Simulation summary

compound	space group	system	method	remark	result
NiTe	#160	P_Te, 1 in every 15 substituted	r2SCAN	-	density of states within about 0.4 eV of the Fermi energy 0.497 states/eV per atom
AgCl3Mg(10-10) surface	#162	22.7 Å thick film	HSEsol	-	computed electronic band gap 4.4 eV
MgY2Au	P4/mmm	-	PBEsol	-	mean atomic volume 24 Å³ per atom
Ag2S3Sb(010) surface	#44	11.8 Å thick film	HSE06	doubtful: it includes the strain energy of another functional's geometry	γ_surf 0.2 J/m^2
Pt2PuSi2	#129	-	HSE12s	not the ground state	density of states within about 0.4 eV of the Fermi energy 0.378 states/eV per atom; DOS spin polarization near EF -2.52 %; highest spin moment of any atom 4.941 Bohr magnetons
MgRu4FeGa2	P4/mmm	Si substituting for Ga (14-fold site), 1 in 8	PBEsol	not the ground state	density of states within about 0.4 eV of the Fermi energy 0.807 states/eV per atom; DOS spin polarization near EF 9.31 %; net magnetic moment of the simulation cell (spin only) 9.183 Bohr magnetons; highest spin moment of any atom 2.368 Bohr magnetons
CuIn5	I4/mcm	(100) surface, 3.5 Å film	HSE06	doubtful: it includes the strain energy of another functional's geometry	γ_surf 0.6 J/m^2
LaLuO8Ta2	#3	-	MS0	-	computed largest Eg near the Fermi energy 4.358 eV; computed ε(lowest unoccupied) − ε(highest occupied) 4.358 eV
Ni2PtSn4(10-11) surface	#166	10.7 Å thick film	PBEsol	-	density of states within about 0.2 eV of the Fermi energy 0.515 states/eV per atom
At6C3In2Lu4	#12	-	r2SCAN+D3(BJ)	-	mean atomic volume 27 Å³ per atom
Cs2ZnSnTe3Se	Cm	-	r2SCAN	-	formation energy per atom -0.8 eV per atom
ilmenite-type ZnTiO3	R-3	Ni substituting for Zn, 25% Ni	PBEsol+DMFT	-	long-time d-shell moment in the paramagnet (maximum over sites) 1.856 Bohr magnetons; largest instantaneous d-shell magnetic moment 1.899 Bohr magnetons
AlLuO3	#74	Pb_Al, 1 in every 8 substituted	PBEsol	-	net magnetic moment of the simulation cell (spin only) 0.994 Bohr magnetons; highest spin moment of any atom 0.194 Bohr magnetons
CdO6Zn5	#8	N_O (site 5 of 6), dopant: N, 16.7%	HSE06	-	computed largest Eg near the Fermi energy 0.760 eV; computed ε(lowest unoccupied) − ε(highest occupied) 0.000 eV
Al4Co2IrNi	#166	Ge_Al (next to 6 Al, 4 Co, 3 Ir and 1 Ni), 1 in every 16 substituted	LDA	-	density of states within about 0.4 eV of the Fermi energy 0.538 states/eV per atom; DOS spin polarization near EF -2.50 %; net magnetic moment of the simulation cell (spin only) 3.265 Bohr magnetons; highest spin moment of any atom 0.307 Bohr magnetons
ordered SrNi2Ge0.5Si0.5	#164	-	PET-OMat-S (machine-learned potential)	-	elastic modulus C44 14.49 GPa; Hill-averaged Poisson ratio 0.317; speed of sound (longitudinal, polycrystalline) 4.552 km s⁻¹; isotropic aggregate VS 2.355 km s⁻¹; Debye temperature (elastic) 294.4 K
Ir3Se2Te4	#12	-	r2SCAN-L	-	density of states within about 0.2 eV of the Fermi energy 0.193 states/eV per atom
GaRu5Ti4(110) surface	#123	6.5 Å thick film	r2SCAN	-	γ_surf 2.7 J/m^2
Al2InN4Ti	#6	-	mBEEF	doubtful: it includes the strain energy of another functional's geometry	E_mix (ref. TiAlN2 and InAlN2, both P3m1) 39.64 meV atom⁻¹
MnSi2(001) surface	#139	7.3 Å thick film	LDA	-	magnetic moment per atom 0.0 Bohr magnetons per atom
KLi2LuSb2(11-20) surface	#164	11.5 Å thick film	HSEsol	-	computed electronic band gap 1.2 eV
BiAlO3	Pnma	(100) surface, 10.8 Å film	HSE06	-	computed min. direct gap 3.566 eV
AgFePd3	#12	-	PBEsol	doubtful: the cells may differ in a second way, such as a distortion that only some of them made, so their differences needn't come from the stated change	mean atomic volume 14 Å³ per atom
SnTaTi2(110) surface	#123	9.6 Å thick film	r2SCAN	-	vacuum work function 4.5 eV